Formula	System	Functional	Remark	Optical effective mass along c (undoped host with as many electrons in rigid bands) [m_e]	Optical effective mass perpendicular to c (undoped host with as many electrons in rigid bands) [m_e]
InGaZnO4 (space group R3m) doped with 3.1×10²¹ cm⁻³ Zr on 25% of the In sites	crystal with separate Ga and Zn layers, neutral dopants in a periodic supercell, undoped r2SCAN lattice parameters, without SOC	TASK on r2SCAN geometries	the same calculation in HSE06 missed its lab check	1.07	0.549
4H-SiC (P63mc) doped with phosphorus to 1.3×10²¹ cm⁻³ (2.78% of the carbon sites)	ordered neutral h-site dopants, 4 Si neighbors, undoped-host lattice (r2SCAN), site sym. 3m, w/o SOC	TASK on r2SCAN geometries	the same calculation in HSE06 missed its lab check; another form is close in energy, and other methods may prefer it	0.631	0.369